Computed values

Crystal & Space group & Method & Lowest optical phonon frequency at Γ (imaginary shown as negative) [cm^-1] & Direction-averaged lattice contribution to the thermal conductivity at room temperature [W/(m·K)] & Lattice contribution to the thermal conductivity normal to the c axis at room temperature [W/(m·K)] & c-axis lattice thermal conductivity at room temperature [W/(m·K)] & Isotopically pure lattice thermal conductivity κ$_{pure}$ at room temperature, averaged over x, y and z [W/(m·K)] \\
\hline
Be3Zn3S4Te2 & P3m1 & PET-OMat-S (machine-learned potential) & 36.37 & 11.46 & 12.74 & 8.918 & 12.15 \\